amorphous SiO2 with a surface F coverage of 4.1 nm⁻², etch step (*O)2SiF2 + HCl(g) → (*O)SiClF2 + *OH (HCl breaking the Si-O back bond), at the Si that starts bonded to F at 1.56, F at 1.58, O at 1.60 and O at 1.61 Å, whose 1.61 Å bond breaks, 1.45 nm² cell / rev-vdW-DF2//r2SCAN+rVV10 (remark: r2SCAN+rVV10 missed its lab check on barriers; one patch of a glass that a learned potential made; one site of one small amorphous model; the surface is metastable, as it has a lower form) / activation barrier (from the adsorbed state) 1.40 eV / transition-state energy (relative to the separated reactants) 1.14 eV / reverse barrier 0.91 eV / overall barrier (largest rise from any state to a later one) 1.40 eV
low-density a-InGaZnO4 (ρ = 5.53 g/cm³), O atom (neighbours Zn at 1.95 Å (which has 5 O), Zn at 1.97 Å (4 O), In at 2.11 Å (6 O), Zn at 2.30 Å (4 O); 2.5 Å from the defect) at interstitial H (charge -1; as H on metal; nearest metals Zn at 1.7 Å, In at 1.9 Å, Zn at 3.0 Å, Ga at 3.3 Å and Ga at 3.5 Å) / HSE06 ΔSCF on r2SCAN geometries (remark: not checked against measurements; a learned potential made the glass; usually not the lowest form at this charge; without the cell's charged background, about 0.2 eV higher per unit of positive charge) / core-level O 1s binding-energy shift (relative to its element's mean in the defect-free film) -0.66 eV